## a-InGaZnO4 obtained at a quenching rate of 3 K ps⁻¹, Ga atom (bonded to 4 O; to 5 O without the defect; 2.39 Å from the defect) at an O vacancy (charge 0; the missing O was bonded to 3 Ga; nearest metals Ga at 1.7 Å, Ga at 1.9 Å, Ga at 2.4 Å, Ga at 2.8 Å and Zn at 3.3 Å)
HSE06 on r²SCAN geometries results
remark: such values missed their lab check; a learned potential made the glass
gallium-71 quadrupolar coupling C_Q: 32.7 MHz

## NiAl(110) with 1.1 Cl per square nanometre adsorbed on its terrace, etch step *NiCl + *Cl → NiCl2(g) (the Ni is an adatom, and takes Cl from the terrace), 0.92 nm² cell
rev-vdW-DF2//r²SCAN+rVV10 results
remark: not checked against measurements; the open-shell product is less sure; the saddle may be that of another motion
max_(i<j) (Ej − Ei) along the reaction path, including desorption: 2.96 eV